Simulation summary

Ag2CdSiS4 (I-4) by r2SCAN meta-GGA → total magnetic moment per atom 0.00 Bohr magnetons per atom
TaS₅ (P2₁/m, monoclinic), (012) facet by r2SCAN+D4 → E_surf 0.12 J/m2
PbSn₉O₂₀ (P2/m, monoclinic), (301) facet by band alignment in G0W0 (on r2SCAN's bands) → IP (G0W0, most stable surface) 9.43 eV, G0W0 electron affinity 6.57 eV
Sc₁₈Hf₄Zn₄₁ (P1, triclinic) by r2SCAN meta-GGA → theoretical density 6.46 g/cm3, energy above the convex hull of competing phases 24 meV atom⁻¹, energy of cohesion 2.87 eV/atom, N(E_F) 0.53 per eV per atom
Ta4Co6Rh5Ir (I-4m2), (110) surface by r2SCAN meta-GGA → E_surf 2.72 J/m2
ZnGaAlO₄ (Imma, orthorhombic) by HSE06 hybrid DFT → calculated band gap 5.09 eV
Ba₃Sc₁₀Ru₈ (P4/mmm, tetragonal) by r2SCAN meta-GGA → bulk modulus B 34 GPa
CsAlTe₂ (C2/c, monoclinic) by HSE06 hybrid DFT → formation energy from the elements -0.99 eV/atom
Sr₃Zr₂O₅S₂ (Cmc2₁, orthorhombic) by r2SCAN meta-GGA → bulk modulus B 98 GPa
La₇Ni₈AuO₁₆(O₂)₈ (P1, triclinic) by r2SCAN+U → total magnetic moment per atom 0.00 Bohr magnetons per atom
CuSe (cupric selenide) (Pbca, orthorhombic) by r2SCAN+rVV10 → total magnetic moment per atom 0.00 Bohr magnetons per atom
Ge₃AsTe₆ (P2₁/m, monoclinic) by r2SCAN+D4 → total magnetic moment per atom 0.00 Bohr magnetons per atom